DFT results

| Crystal | Symmetry | Functional | Remark | Total magnetic moment per atom [μB/atom] |
|---|---|---|---|---|
| cubic barium palladium arsenide (BaPdAs) | P213 | DFT-PBEsol | - | 0.0 |
| LaAu | Pnma | DFT-PBE | - | 0.0 |
| hexagonal DyPdTl intermetallic | P-62m | DFT-r2SCAN | 4f moments left out | 0.0 |
| tetragonal Ge1 Hf1 O4 | I41/a | DFT-r2SCAN | - | 0.0 |
| L12 VRh3 | - | r²SCAN+rVV10 | - | 0.0 |
| Pt5ZnP | P4/mmm | DFT-r2SCAN | - | 0.0 |
| monoclinic Ge1 Ni1 Te1 | P21/c | DFT-PBEsol | - | 0.0 |
| monoclinic mercury molybdenum oxide (HgMoO4) | C2/c | DFT-r2SCAN | - | 0.0 |